Computed values

TmRu2Ge2 (thulium ruthenium germanide) (I4/mmm, No. 139) by DFT-r2SCAN => V/N 17.3 Å³ per atom